Calculated properties

When SnCdAg2S2Se2 [C2, monoclinic] is calculated with DFT (r2SCAN), the mean Ag–neighbor distance (4 nearest neighbors) is 2.599 Å.